{"formula": "Ti₅VNi₄", "sg": "P4/m, #83", "case": "nonmagnetic calculation", "xc": "r2SCAN", "density ρ [g/cm3]": 6.40, "cohesive energy per atom [eV/atom]": 4.97, "electronic DOS g(E_F) [per eV per atom]": 0.779}
{"formula": "TiTa₃N₆", "sg": "Cmcm, #63", "xc": "r2SCAN", "density ρ [g/cm3]": 9.14, "cohesive energy per atom [eV/atom]": 6.91, "electronic DOS g(E_F) [per eV per atom]": 0.157}
{"formula": "V₅CrGa₃N₃", "sg": "P3m1, #156", "xc": "r2SCAN", "density ρ [g/cm3]": 6.48, "energy relative to competing phases [meV atom⁻¹]": 54, "cohesive energy per atom [eV/atom]": 4.92, "electronic DOS g(E_F) [per eV per atom]": 0.54}
{"formula": "Ta₅C₃", "sg": "C2/m, #12", "xc": "r2SCAN", "density ρ [g/cm3]": 14.84, "energy relative to competing phases [meV atom⁻¹]": 63, "cohesive energy per atom [eV/atom]": 8.47, "electronic DOS g(E_F) [per eV per atom]": 0.30}